Computed values

HSE06 on r2SCAN geometries run on a-InGaZnO4 (low density, 5.53 g/cc), O atom (bonded to 3 In and 1 Zn at 1.92 to 2.37 Å), defect-free, melt-quenched sample 7 (remark: such values missed their lab check; a learned potential made the glass) finished: quadrupole coupling C_Q of ¹⁷O = -2.74 MHz
transition-state theory on PBE0-D3(BJ) on r2SCAN+rVV10 geometries run on a-SiO2 with a low mass density, one Ar atom (remark: not checked against measurements; the glass is a bond-switching model; uncertain by an order of magnitude or more; a real film may be far more permeable; in some cells the top is approximate, as no saddle converged) finished: log10 of the permeability in mol/(m s Pa) (dilute gas, 25 °C, median over 5 cells) = -14.8, log10 of the permeability in mol/(m s Pa) (dilute gas, 200 °C, median over 5 cells) = -14.4, log10 of the permeability in mol/(m s Pa) (dilute gas, 400 °C, median over 5 cells) = -14.2, log10 of the permeability in mol/(m s Pa) (dilute gas, 900 °C, median over 5 cells) = -13.9